Calculated properties

## amorphous Al2O3 surface bearing 7.2 OH groups per nm², MoCl5 adsorbed, 1.11 nm² cell
r²SCAN+rVV10 results
remark: not checked against measurements; includes a rearrangement of the surface; one patch of a glass that a learned potential made; the reference surface relaxed to a lower form; the slab has a lower form
energy of molecular adsorption, with negative values meaning bound: -1.99 eV

## amorphous SiO2 surface bearing 4.1 OH groups per nm², (cyclopentadienyl)tris(dimethylamido)hafnium adsorbed on a full inhibitor layer of benzotriazole (bound by benzotriazole + OH* → C6H4N3* + H2O; 2.1 per nm²), 1.45 nm² cell
HSE06-D3(BJ)//r²SCAN+rVV10 results
remark: not checked against measurements; one patch of a glass that a learned potential made; the slab has a lower form
energy of molecular adsorption, with negative values meaning bound: -1.08 eV

## clean ruthenium (0001) surface, (cyclopentadienyl)tris(dimethylamido)hafnium adsorbed on a full inhibitor layer of hexafluoroacetylacetone (enol) (bound by Hhfac → C5HO2F6* + ½ H2; 2.5 per nm²), 1.57 nm² cell
optB88-vdW//r²SCAN+rVV10 results
remark: not checked against measurements
energy of molecular adsorption, with negative values meaning bound: -1.05 eV

## clean tungsten (110) surface, MoF6 adsorbed on a full inhibitor layer of butanethiol (bound by BuSH → C4H9* + S* + ½ H2; 2.7 per nm²), 1.48 nm² cell
rev-vdW-DF2//r²SCAN+rVV10 results
remark: not checked against measurements; the inhibitors move aside, over an unknown barrier
energy of molecular adsorption, with negative values meaning bound: -1.62 eV

## amorphous Si3N4 with 4.3 NH2 and 4.3 NH per nm², (cyclopentadienyl)tris(dimethylamido)hafnium adsorbed on a full inhibitor layer of pivalic acid (bound by tBuCOOH + NH2* → C5H9O2* + NH3; 3.4 per nm²), 1.16 nm² cell
r²SCAN+rVV10 results
remark: not checked against measurements; one patch of a glass that a learned potential made; the slab has a lower form
energy of molecular adsorption, with negative values meaning bound: -0.75 eV

## bare TiN(100), HfCl4 adsorbed on a full inhibitor layer of butylphosphonic acid (bound by BuPO3H2 → PC4H10O3* + ½ H2; 5.6 per nm²), less one molecule per cell,, 1.78 nm² cell
optB88-vdW//r²SCAN+rVV10 results
remark: not checked against measurements
energy of molecular adsorption, with negative values meaning bound: -0.62 eV